adsorbed SiHN(C(CH3)(NCH3))(CH3) on the (111) surface of nickel / rev-vdW-DF2 / minimum adsorbate–surface N–Ni distance: 1.95 Å / minimum adsorbate–surface Si–Ni distance: 2.16 Å / length of the longest C-N bond within the adsorbed species: 1.48 Å / C–C bond length in the adsorbate: 1.50 Å / r(N–Si) within the adsorbate: 1.92 Å / r(Si–H) within the adsorbate: 1.51 Å